First-principles data

| Crystal | Case | Method | Remark | Increase in potential energy at t = 106.8 fs [eV] | Increase in potential energy at t = 251.5 fs [eV] | Increase in potential energy at t = 390.4 fs [eV] | Increase in potential energy at t = 517.7 fs [eV] | Increase in potential energy at t = 661.4 fs [eV] |
|---|---|---|---|---|---|---|---|---|
| two-dimensional MoS<sub>2</sub> monolayer | one impact of a neutral 5 eV F atom, incident normally, aimed 0.1 Å from the top Mo atom, path 1.77 Å from an outermost S and 1.80 Å from another outermost S, slab at 0 K, depth is distance below the host's highest atom, negative above it | r²SCAN molecular dynamics | one trajectory, not a mean | 2.95 | 2.56 | 1.46 | 1.38 | 0.84 |